Simulation summary

We ran r²SCAN on an O atom (bonded to 1 Al at 1.73 Å and 1 Ta at 1.85 Å with an angle of 129°; 1.9 Å into the amorphous Al2O3 from the electrode's outer plane) in a stack of TaN(001)/a-Al2O3/TaN(001) stack with 4.8 extra O atoms per nm² (remark: one small model of the interface; the stack has a lower, rebuilt form) and found that its topological (Bader) charge of O in the ground state is -1.35 e and its on-site electron population difference, core-hole state minus ground state, in bands within ~1 eV of EF is 0.00. We ran r²SCAN on a F dopant on an O site (F_O) in indium gallium zinc oxide in P2/m (Ga and Zn ordered in rows, charge +1, on the O site with 1 Zn at 1.98 Å and 3 In at 2.15 to 2.17 Å, atom: O with 1 Zn at 2.02 Å and 3 In at 2.13 to 2.19 Å, 2.8 Å from the defect) and found that its QTAIM atomic charge of O in the ground state is -1.27 e and its change in O Bader charge relative to the perfect crystal is 0.01 e. When an O atom (in C9H17HfN2O3; bonded to C and O) of the adsorbed product of the step O-Hf(C5H5)(NMe2)2* + O3 → O-Hf(NMe2)2(C5H5O3)* (earlier: HfCp(NMe2)3 binds at O-H and loses NMe2 as HNMe2) on (101) face of alpha-cristobalite SiO2 carrying 4.9 hydroxyls per square nanometre as single silanols (adsorbed at an areal density of 0.61/nm²) is calculated with r2SCAN on r2SCAN+rVV10 geometries (remark: the product may have lower forms), the Q_Bader of O (ground state) is -0.57 e. When an O atom (in C9H17HfN2O3; bonded to 2 O) of the adsorbed product of the step O-Hf(C5H5)(NMe2)2* + O3 → O-Hf(NMe2)2(C5H5O3)* (earlier: HfCp(NMe2)3 binds at O-H and loses NMe2 as HNMe2) on hydroxylated monoclinic HfO2(-111), with 2.3 terminal OH and 2.3 bridging OH per nm² (coverage 0.76 per nm²) is calculated with r2SCAN on r2SCAN+rVV10 geometries (remark: the product may have lower forms; less sure, as electrons probably drifted into a level that the hole pulls down), the final-state Bader charge of O, including the core-hole charge is 0.04 e and the ΔN_Bader of the adsorbate (core-hole state minus ground state, overestimates charge transfer) is 0.15. We ran r2SCAN (VASP) on oxygen occupying the carbon site at a fault with the (4,1) stacking sequence on the (0001) plane of carborundum in P6_3mc (4H polytype, Zhdanov symbol read towards the Si-terminated face, charge state q = 0) and found that its net atomic charge of O from Bader analysis, site nearest the fault plane is -1.7 e, its distance from O on the site closest to the fault plane to its nearest Si neighbor is 1.867 Å, its distance of the O atom from its nominal position when occupying the site nearest the fault plane is 0.29 Å, its QTAIM charge of O at a site remote from the fault is -1.7 e, its shortest nearest-neighbour distance d(O–Si) at a site remote from the fault is 1.676 Å and its distance of the O atom from its ideal site in the bulk-like region far from the fault is 0.71 Å. We ran r²SCAN on interstitial H in hexagonal La2O3 in P-3m1 (charge +1) and found that its avg. Bader charge (2 O sites, 4.7 Å from defect center) is -1.35 e and its O Bader charge (one atom, 5.0 Å from the defect center) is -1.36 e. When a surface O atom (bonded to 2 H and Zn; donating an H bond to F, donating an H bond to O; 0.6 Å above the adsorbate-free surface's top heavy atom) beside reacted HF (split into F (on Zn) and H (on O)) on hydroxyl-terminated wurtzite ZnO(0001) with bridging OH at a surface density of 5.6 nm⁻² (adsorbed at an areal density of 0.92/nm²) is calculated with r2SCAN on r2SCAN+rVV10 geometries (remark: the slab has an unscreened polarization field; other products may be lower), the Q_Bader of O (ground state) is -1.35 e and the final-state Bader charge of O, including the core-hole charge is -0.88 e. We ran r2SCAN on r2SCAN+rVV10 geometries on an O atom (bonded to C, and to Zr of the surface) of intact adsorbed acetic acid on hydroxylated monoclinic ZrO2(-111), with 4.5 bridging OH per nm² (coverage 0.75 per nm²) (remark: at best metastable, as a reacted form is lower; a bond of the surface opens) and found that its Q_Bader of O (ground state) is -1.27 e, its final-state Bader charge of O, including the core-hole charge is -0.73 e and its ΔN_Bader of the adsorbate (core-hole state minus ground state, overestimates charge transfer) is 0.15. When an O atom (bonded to C, and to Ti of the surface) of intact adsorbed EtCOOH on bare TiN(100) (coverage 0.86 per nm²) is calculated with r2SCAN on r2SCAN+rVV10 geometries (remark: at best metastable, as a reacted form is lower), the Q_Bader of O (ground state) is -1.25 e, the final-state Bader charge of O, including the core-hole charge is -0.77 e and the ΔN_Bader of the adsorbate (core-hole state minus ground state, overestimates charge transfer) is 0.76. We ran r²SCAN on S on O's site in bixbyite In2O3 in Ia-3 (charge 0) and found that its O Bader charge (one atom, 3.3 Å from the defect center) is -1.29 e, its avg. Bader charge (2 O sites, 3.4 Å from defect center) is -1.29 e, its avg. Bader charge (2 O sites, 3.6 Å from defect center) is -1.29 e, its O Bader charge (one atom, 4.3 Å from the defect center) is -1.28 e, its O Bader charge (one atom, 4.4 Å from the defect center) is -1.28 e and its O Bader charge (one atom, 4.5 Å from the defect center) is -1.28 e. We ran r2SCAN on r2SCAN+rVV10 geometries on a surface O atom (bonded to H and 2 Al; donating an H bond to O; 2.5 Å below the adsorbate-free surface's top heavy atom) beside intact adsorbed InMe3 on non-crystalline Al2O3 carrying 7.2 OH per nm² of surface (adsorbed at an areal density of 0.90/nm²) (remark: one small patch, and a learned potential made the glass; the surface is metastable, as it has a lower form; at best metastable, as a reacted form is lower; a bond of the surface opens) and found that its Q_Bader of O (ground state) is -1.58 e and its final-state Bader charge of O, including the core-hole charge is -0.92 e. We ran r2SCAN on r2SCAN+rVV10 geometries on an O atom (in C3H5O; bonded to C, and to Ir of the surface) of reacted EtCOOH (split into C3H5O (on Ir and O) and OH (on Ir)) on Ir(111), with a quarter layer of O in fcc hollows (2×2) (coverage 0.98 per nm²) (remark: other products may be lower) and found that its Q_Bader of O (ground state) is -1.12 e, its final-state Bader charge of O, including the core-hole charge is -0.71 e and its ΔN_Bader of the adsorbate (core-hole state minus ground state, overestimates charge transfer) is 0.60. We ran r²SCAN on a C–F defect pair (C_O–F_O) in ordered Hf0.5Zr0.5O2 in Pc (polar orthorhombic phase, alternating Hf and Zr (001) layers, charge state -1, one O site coordinated by 2 Hf (2.12–2.24 Å) and 2 Zr (2.15–2.26 Å), the other by 2 Zr (2.03–2.16 Å) and 1 Hf (2.13 Å)) and found that its O Bader charge (one atom, 3.1 Å from the defect center) is -1.33 e, its O Bader charge (one atom, 3.2 Å from the defect center) is -1.33 e, its Hf Bader charge (one atom, 3.2 Å from the defect center) is 2.52 e, its avg. Bader charge (2 O sites, 3.3 Å from defect center) is -1.33 e, its Zr Bader charge (one atom, 3.3 Å from the defect center) is 2.68 e and its O Bader charge (one atom, 3.5 Å from the defect center) is -1.32 e. When an O atom (in CH3O2S; bonded to S, and to 2 Co of the surface) of reacted MeSO3H (split into CH3O2S (on Co) and OH (on Co)) on pristine Co(0001) (adsorbed at an areal density of 1.19/nm²) is calculated with r2SCAN on r2SCAN+rVV10 geometries (remark: other products may be lower), the Q_Bader of O (ground state) is -1.25 e, the final-state Bader charge of O, including the core-hole charge is -0.79 e and the ΔN_Bader of the adsorbate (core-hole state minus ground state, overestimates charge transfer) is 0.60. We ran r2SCAN on r2SCAN+rVV10 geometries on an O atom (bonded to O, and to Al and Ni of the surface; one of 2 alike) of intact adsorbed O3 on bare NiAl(110) (coverage 1.08 per nm²) (remark: at best metastable, as a reacted form is lower) and found that its Q_Bader of O (ground state) is -0.80 e, its final-state Bader charge of O, including the core-hole charge is -0.56 e and its ΔN_Bader of the adsorbate (core-hole state minus ground state, overestimates charge transfer) is 0.69. When a surface O atom (bonded to 2 Ge; level with the surface's top heavy atom; one of 6 alike) of clean rutile GeO2(110) surface is calculated with r2SCAN on r2SCAN+rVV10 geometries, the Q_Bader of O (ground state) is -1.21 e and the final-state Bader charge of O, including the core-hole charge is -0.72 e. When a C–vacancy defect pair (C_O–v_O) in β-gallia in C2/m (-2 charge state, on two oxygen sites, the first with 3 gallium neighbors at 1.84–1.94 Å, the second with 4 at 1.87–2.07 Å) is calculated with r²SCAN, the O Bader charge (one atom, 4.4 Å from the defect center) is -1.30 e. We ran r2SCAN on r2SCAN+rVV10 geometries on an O atom (bonded to C, and to Si of the surface; O-C 1.20 Å, O-surface Si 1.95 Å) of intact adsorbed W(CO)6 on clean Si(100)-p(2×2) with buckled dimers (adsorbed at an areal density of 0.85/nm²) (remark: at best metastable, as a reacted form is lower; less sure, as electrons probably drifted into a level that the hole pulls down) and found that its final-state Bader charge of O, including the core-hole charge is -0.84 e and its ΔN_Bader of the adsorbate (core-hole state minus ground state, overestimates charge transfer) is 0.22. We ran r2SCAN on r2SCAN+rVV10 geometries on an O atom (bonded to C, and to 3 Mo of the surface) of intact adsorbed tBuCOOH on bare Mo(110) (coverage 0.89 per nm²) and found that its Q_Bader of O (ground state) is -1.17 e, its final-state Bader charge of O, including the core-hole charge is -0.77 e and its ΔN_Bader of the adsorbate (core-hole state minus ground state, overestimates charge transfer) is 0.61. We ran r2SCAN on r2SCAN+rVV10 geometries on an O atom (in Cl2MoO; bonded to Mo, and to W of the surface) of the adsorbed product of the step MoO2Cl2 → MoOCl2* + O* on bare W(110) (coverage 0.88 per nm²) (remark: the product may have lower forms) and found that its Q_Bader of O (ground state) is -1.03 e, its final-state Bader charge of O, including the core-hole charge is -0.72 e and its ΔN_Bader of the adsorbate (core-hole state minus ground state, overestimates charge transfer) is 0.83. When an O atom (in OH; bonded to H, and to Si and Co of the surface) of reacted CF3COOH (split into OH (on Co and Si) and C2F3O (on Co and Si)) on Si-terminated bare CoSi2(111) surface (outermost trilayer Si-Co-Si) (adsorbed at an areal density of 0.91/nm²) is calculated with r2SCAN on r2SCAN+rVV10 geometries (remark: other products may be lower), the Q_Bader of O (ground state) is -1.42 e, the final-state Bader charge of O, including the core-hole charge is -0.94 e and the ΔN_Bader of the adsorbate (core-hole state minus ground state, overestimates charge transfer) is 0.44. We ran r²SCAN on a F dopant on an O site (F_O) in cubic yttrium(III) oxide (net charge +1 e) and found that its avg. Bader charge (3 O sites, 3.5 Å from defect center) is -1.47 e, its avg. Bader charge (2 O sites, 3.7 Å from defect center) is -1.46 e, its O Bader charge (one atom, 4.5 Å from the defect center) is -1.46 e and its avg. Bader charge (2 O sites, 4.6 Å from defect center) is -1.46 e. We ran r2SCAN on r2SCAN+rVV10 geometries on an O atom (in CO; bonded to C) of reacted Cr(CO)6 (split into C5CrO5 (on Cu) and CO (on Cu)) on bare Cu(111) (coverage 1.14 per nm²) (remark: other products may be lower) and found that its Q_Bader of O (ground state) is -1.09 e, its final-state Bader charge of O, including the core-hole charge is -0.71 e and its ΔN_Bader of the adsorbate (core-hole state minus ground state, overestimates charge transfer) is 1.03. When an additional O atom in a-W2C (single supercell, highest TS on the easiest percolation path, d(W) = 1.91, 1.93, 1.96 Å) is calculated with r²SCAN (remark: a learned potential made the glass), the Bader atomic charge q(O) is -1.23 e, the approximate volume change per added O atom is 12.6 Å3 and the greatest distance moved by a host atom (one of the tungsten atoms) is 0.38 Å.